First-principles data

Crystal, System, Method, Remark, Result
"hydroxylated monoclinic HfO2(-111), with 2.3 terminal OH and 2.3 bridging OH per nm²", "C atom (in C5H6HfO; bonded to H, 2 C and Hf; one of 5 alike) of the adsorbed product of the step (O)2Hf(C5H5)(NMe2)* + H2O → (O)2Hf(C5H5)(OH)* + HNMe2 (earlier: HfCp(NMe2)3 binds at O-H and loses NMe2 as HNMe2, then the grafted group loses NMe2 as HNMe2 to another O-H), coverage 0.76 per nm²", r2SCAN+rVV10, the product may have lower forms, bond length C-H 1.08 Å; shortest bond length C-C 1.41 Å; longest bond length C-C 1.42 Å; bond length C-Hf 2.54 Å; height above the adsorbate-free surface's top heavy atom 2.5 Å
Si(100)-(2×1):H with H–Si–Si–H dimers, "C atom (in C8H11O2Si; bonded to 3 H and O; one of 2 alike) of the adsorbed product of the step Si-H* + SiPh(OMe)3 → Si-SiPh(OMe)2* + MeOH, adsorption density 0.85 nm⁻²", r2SCAN+rVV10, the product may have lower forms, bond length C-H 1.09 Å; bond length C-O 1.42 Å; height above the adsorbate-free surface's top heavy atom 3.3 Å
"CoSi2(111) (bare, Si-Co-Si termination)", "C atom (bonded to 2 H, O and C) of intact adsorbed EtOH, adsorption density 0.91 nm⁻²", r2SCAN+rVV10, -, bond length C-H 1.09 Å; bond length C-O 1.48 Å; bond length C-C 1.50 Å; height above the adsorbate-free surface's top heavy atom 2.7 Å
amorphous Al2O3 surface with OH at an areal density of 7.2 nm⁻², "C atom (bonded to 3 H and F) of intact adsorbed CH3F, adsorption density 0.90 nm⁻²", r2SCAN+rVV10, "one small patch, and a learned potential made the glass; the surface is metastable, as it has a lower form", bond length C-H 1.09 Å; bond length C-F 1.44 Å; height above the adsorbate-free surface's top heavy atom 1.0 Å
clean (110) surface of molybdenum, "C atom (in C10H9ClHf; bonded to H, 2 C and Hf; one of 7 alike) of reacted HfCp2Cl2 (split into C10H9ClHf (on Mo), H (on Mo) and Cl (on Mo)), adsorption density 0.89 nm⁻²", r2SCAN+rVV10, other products may be lower, bond length C-H 1.08 Å; shortest bond length C-C 1.41 Å; longest bond length C-C 1.42 Å; bond length C-Hf 2.51 Å; height above the adsorbate-free surface's top heavy atom 3.9 Å
Ru(0001) surface with a monolayer of hydrogen adsorbed at fcc hollow sites, "C atom (in C11H24HfN3, which has no bond to the surface; bonded to H, 2 C and Hf; one of 5 alike) of reacted HfCp(NMe2)3 (turned into C11H24HfN3 (with H from the slab, with no bond to the surface)), adsorption density 0.99 nm⁻²", r2SCAN+rVV10, other products may be lower, bond length C-H 1.08 Å; bond length C-C 1.42 Å; bond length C-Hf 2.48 Å; height above the adsorbate-free surface's top heavy atom 5.3 Å
clean (111) surface of iridium, "C atom (in CHO; bonded to H and O, and to Ir of the surface) of reacted HCHO (split into CHO (on Ir) and H (on Ir)), adsorption density 0.98 nm⁻²", r2SCAN+rVV10, other products may be lower, bond length C-H 1.10 Å; bond length C-O 1.25 Å; bond length C-Ir (to the surface) 1.95 Å; height above the adsorbate-free surface's top heavy atom 1.9 Å
amorphous Si3N4 with areal densities of 4.3 × 10¹⁴ NH2/cm² and 4.3 × 10¹⁴ NH/cm², "C atom (in C2H4O; bonded to H, O and C, and to N of the surface) of reacted MeCHO (inserted into a surface Si-N bond), adsorption density 0.86 nm⁻²", r2SCAN+rVV10, "one small patch, and a learned potential made the glass; the surface is metastable, as it has a lower form; other products may be lower", bond length C-H 1.10 Å; bond length C-O 1.44 Å; bond length C-C 1.51 Å; bond length C-N (to the surface) 1.43 Å; height above the adsorbate-free surface's top heavy atom 0.3 Å